Q: What does DFT (r2SCAN) give for a (100) slab of orthorhombic LaAuS₂ (Pbcm)?
A: The surface energy is 0.48 J/m2.